{"formula": "cubic Y2O3", "sg": "Ia-3", "case": "Al on Y's site, charge +1, spin 1/2, on the Y site with 6 O at a mean 2.28 Å, about C1 symmetry, nucleus: Y with 6 O at 2.23 to 2.39 Å, 2.23 Å from the atom with the most spin", "xc": "r2SCAN on HSE06 geometries", "remark": "the isotropic part lacks core polarization", "A_iso(⁸⁹Y) [MHz]": 8.80, "Y-89 axial HFCC b (A∥ = a_iso + 2b) [MHz]": 0.21}